Crystal	Symmetry	Theory	Theoretical smallest direct gap [eV]	Theoretical SOC-corrected band gap [eV]
Na5PuO5	C2/m	DFT (r2SCAN)	1.39	1.26